First-principles data

[vdW-DF-cx] Ba2SrTi3O9 (space group Cmmm), at 5 GPa: mean atomic volume = 12.1 Å³/atom